TiWCSi in No. 160, (0001)-plane biaxial strain: +1.2%; PET-MAD-S 1.6 (machine-learned potential); volume: 13.1 Å³ per atom
ZnSnP14 in Pnma, +1.5% uniaxial strain along [010]; GGA-PBEsol; lowest optical phonon at the zone centre (negative if imaginary): 24.12 cm⁻¹
TaW2B4 in No. 71; DFT-LDA; volume: 9.5 Å³ per atom
Ti4FeAl5 in No. 123, keeping the Mn4FeAl5 lattice; MN15-L; density of states within about 0.2 eV of the Fermi level: 0.684 states/eV per atom
Ba3Sn2O7 in No. 65, (100)-plane biaxial strain: -0.8%; HSE; calculated band gap: 3.52 eV
C3H20N4Te10 in No. 42; HSE06+D3; volume: 19.5 Å³ per atom
Li3SbSSe3 in No. 160; GGA-PBEsol; static dielectric constant: 4.9
ScCr2Ge2 in No. 139, biaxially strained by -1.5% in the (001) plane, cell otherwise fixed; HSEsol; calculated band gap: 0.00 eV
TaW3Ni2 in Cmmm; r²SCAN; density: 16.34 g/cm³; mean distance to the nearest neighbour: 2.566 Å; lattice constant a: 3.334 Å; lattice constant b: 4.224 Å; lattice constant c: 12.27 Å; mean distance from the Ni site to its 14 nearest neighbours: 2.796 Å
Pb7Si2C3 in No. 156; LAK; formation energy: 0.81 eV per atom
Pd6AuAg in No. 123; PET-MAD-S 1.6 (machine-learned potential) (remark: without LO-TO splitting); highest zone-center phonon: 203 cm⁻¹
Cs2NiRhS4 in No. 13, uniaxial [010] strain of -2%; SevenNet-l3i5 (machine-learned potential); volume: 22.7 Å³ per atom
LiHgBi in Cmcm; r²SCAN+rVV10; formation energy: -0.19 eV per atom
FeS6F2 in No. 2, ferromagnetic (001) planes stacked antiferromagnetically; HSE; largest spin moment on one atom: 3.669 μB
Sb2PTe3 in No. 8, uniaxial [001] strain of +0.5%; r²SCAN+D3(BJ); calculated band gap: 0.00 eV
rhombohedral boron nitride, [1-100]–[11-20] shear strain: +1.5%; SCAN (remark: doubtful); hole mass (harmonic mean over directions): 0.924 m_e
RbKNaSb in No. 187; SevenNet-l3i5 (machine-learned potential); shear modulus (Hill average): 7.18 GPa; Young's modulus (Hill average): 18.33 GPa; elastic constant C11: 25.87 GPa; elastic constant C12: 11.69 GPa; elastic constant C13: 7.34 GPa; elastic constant C33: 20.32 GPa
lead monoselenide (PbSe) in No. 160; revTPSS; calculated band gap: 1.44 eV; vs experiment: PbSe (rocksalt, Fm-3m): band gap = 0.26 eV (direct)
TaMoCo10 in No. 148; SevenNet-l3i5 (machine-learned potential); elastic constant C44: 57.75 GPa; Poisson's ratio (Hill average): 0.362; longitudinal speed of sound in a polycrystal: 5.311 km/s; transverse speed of sound in a polycrystal: 2.471 km/s; elastic Debye temperature: 365.7 K
HfFe2Al in No. 225, uniaxial [110] strain of +2%; r²SCAN; density of states within about 0.2 eV of the Fermi level: 0.980 states/eV per atom; mean Fermi velocity: 2.386 10⁵ m/s; spin polarisation near the Fermi level: -46.56 %; largest spin moment on one atom: 2.336 μB; energy relative to the unstrained cell: -2.863 meV/atom; uniaxial stress, positive in tension: -0.112 GPa
Sr3GeH2 in No. 63; rev-vdW-DF2; calculated smallest direct gap: 0.287 eV
B5N4Sb in No. 44; vdW-DF3-opt1; calculated band gap: 0.00 eV
K3LuH2F4 in No. 12; r²SCAN (remark: doubtful); electron effective mass: 1.57 electron masses
FeCd2Al3Ga3 in No. 189; MACE-MPA-0 (machine-learned potential); elastic constant C11: 45.98 GPa; elastic constant C12: 75.93 GPa; elastic constant C13: 35.07 GPa; elastic constant C33: 55.03 GPa; elastic constant C44: -0.74 GPa
high-temperature barium metasilicate, (001)-plane biaxial strain: +1.2%; r²SCAN; onset of strong absorption (10 per μm): 6.485 eV; reflectance at 589 nm: 6.962 %; refractive index at 589 nm: 1.717; extinction coefficient at 589 nm: 0.000; refractive index at 193 nm: 2.152; extinction coefficient at 193 nm: 0.130; vs experiment: unstrained BaSiO3 (P212121): refractive index = 1.67
Ca2Cu5Al2 in No. 123; DFT-LDA; volume: 16.0 Å³ per atom
delafossite CuNbN2; GGA-PBEsol; volume: 12.2 Å³ per atom
Ga6AlN3As4 in No. 44; optPBE-vdW (remark: doubtful: it includes the strain energy of another functional's geometry); formation energy: -0.18 eV per atom
Ti4NiAg in No. 123, (110)-plane biaxial strain: +1%; HSEsol; density of states within about 0.2 eV of the Fermi level: 0.494 states/eV per atom; energy relative to the unstrained cell: 1.694 meV/atom; mean in-plane stress, positive in tension: 1.670 GPa
ScOs2 in No. 227; DFT-LDA; density of states within about 0.2 eV of the Fermi level: 0.947 states/eV per atom; shear modulus (Hill average): 51.99 GPa; Young's modulus (Hill average): 146.4 GPa; elastic constant C11: 290.7 GPa; elastic constant C12: 250.0 GPa; elastic constant C44: 95.51 GPa
Co2FePd in No. 129; r²SCAN; lowest optical phonon at the zone centre (negative if imaginary): 91.03 cm⁻¹
Y2CuGe6 in No. 38, uniaxial [010] strain of +2%; r²SCAN; longest distance from Ge to its first shell of neighbours: 2.536 Å; mean transverse strain: -0.426 %